Q: What does r²SCAN give for IrLi5O6 (C2/m, No. 12)?
A: The EFG tensor eigenvalue Vzz for Ir is 5.10 ×10²¹ V/m², the asymmetry parameter η of the Ir EFG tensor is 0.18, the magnitude of CQ(Ir) is 101 MHz and the highest Ir NQR frequency is 50.6 MHz.